Q: What does HSEsol give for a Hf-on-Ti substitution (Hf_{Ti}) in WTa6Ti (Pm-3) (site fraction 1/4)?
A: The density of states within about 0.4 eV of the Fermi level is 0.642 states/eV per atom.

Task: estimate the MS0 result for Bi2MnS4 (P-1) (remark: not the ground state).
Answer: largest spin moment on one atom 4.445 μB

Task: estimate the WC result for a neutral Ti-on-Al antisite (Ti_{Al}) in AlPtTcTi (F-43m) (32-atom cell, μi = μi(pure element)) (remark: doubtful: it includes the strain energy of another functional's geometry).
Answer: formation energy 0.24 eV

Task: estimate the SevenNet-0 (machine-learned potential) result for Ge2TiSiO8 (Pmmm).
Answer: volume 9.5 Å³ per atom

Task: estimate the r2SCAN result for the (010) surface of La4N2SSe2 (C2/m) (6.0 Å film).
Answer: surface energy 1.15 J/m²

Task: estimate the DD-r2SCANH result for CdNa2Cl4 (Cmmm).
Answer: computed band gap 7.37 eV

Q: What does PBEsol+DMFT give for CrMoW2C4 (P-62m)?
A: The largest lasting moment of a d shell in the paramagnet is 0.083 μB, the largest instantaneous moment of a d shell is 1.862 μB and the mass enhancement of the quasiparticles is 1.055.

Q: What does GAM give for Zn2Sr (P6_3/mmc) (remark: doubtful: it includes the strain energy of another functional's geometry)?
A: The formation energy is 0.04 eV per atom.

Q: What does r2SCAN+SOC give for a neutral Pd vacancy in PdCu2Se4 (Imma) (28-atom cell, from the pure elements) (remark: doubtful: it includes the strain energy of another functional's geometry)?
A: The formation energy is 2.39 eV.

Q: What does HSE06 give for the (110) GaPt2Zr2Sb surface (I-42d) (film thickness 8.8 Å) (remark: doubtful: it includes the strain energy of another functional's geometry)?
A: The surface energy is 1.87 J/m².

Task: estimate the SevenNet-0 (machine-learned potential) result for Pb8S5Se3 (Cm).
Answer: bulk modulus 46 GPa

Q: What does r2SCAN give for an O-on-C substitution (O_{C}) (site 2 of 4) in Ti5NbC6 (P2/m) (site fraction 1/24)?
A: The density of states within about 0.4 eV of the Fermi level is 0.224 states/eV per atom.

Q: What does HSE06 give for CoRuSr2O6 (C2/m)?
A: The largest spin moment on one atom is 3.174 μB.

Task: estimate the r2SCAN result for Pb substituting for Sn in La8CuSn2 (P-1) (1 in 6) (remark: doubtful: the result may have an error that comes from the set-up or the analysis).
Answer: mean distance from the doped site to its 11 nearest neighbours 3.557 Å

Q: What does MACE-MPA-0 (machine-learned potential) give for ZnGeSbAs (I2_12_12_1)?
A: The volume is 26.4 Å³ per atom.

Q: What does r2SCAN give for neutral interstitial Ca (Ca_{i}) in AlPt3Ca2Ge4 (P-4m2) (30-atom supercell)?
A: The density of states within about 0.4 eV of the Fermi level is 0.332 states/eV per atom.

Task: estimate the r2SCAN result for a P-on-Zn substitution (P_{Zn}) in kesterite ZnCu2GeS4 (I-4) (site fraction 1/5).
Answer: net spin moment of the cell 1 μB and largest spin moment on one atom 0.287 μB

Task: estimate the r2SCAN+D3(BJ) result for a sheet of Mo5S3Se7 (Cm) (2 layers).
Answer: cleavage energy 0.47 J/m²

Task: estimate the WC result for ZnMg3Cu4Au (Fmm2).
Answer: density of states within about 0.4 eV of the Fermi level 0.288 states/eV per atom

Task: estimate the HSE06 result for SnIn4 (P4/nbm).
Answer: density of states within about 0.2 eV of the Fermi level 0.429 states/eV per atom

Q: What does SOGGA give for P substituting for O in O1-NiO2 (P-3m1) (1 in 18)?
A: The computed widest gap near the Fermi level is 0.466 eV and the computed gap between filled and empty levels is 0.000 eV.

Task: estimate the HSEsol result for a neutral vacant Sn site (Va_{Sn}) (next to 6 Ag, 2 In and 4 Sn) in Sn2InAg7Au2 (Amm2) (36-atom supercell) (remark: doubtful).
Answer: density of states within about 0.4 eV of the Fermi level 0.203 states/eV per atom

Task: estimate the HSE06 result for the (010) surface of CaAl2O4 (P21/m) (9.4 Å film).
Answer: ionization potential 6.36 eV

Q: What does WC give for a film with its surfaces parallel to the (10-10) planes of Pd5Mo (film thickness ca. 8 Å, Miller–Bravais indices {11-20} in the hexagonal parent, Ni substitution at the outermost Pd positions)?
A: The computed band gap is 0.00 eV.